DFT results

4H-SiC, Mg-on-Si substitution paired with the C vacancy, 4H, q = -2, Cs symmetry; r²SCAN; mean Mg–C distance (defect Mg to 3 C neighbours) 2.120 Å; total spin moment m_spin 0 μB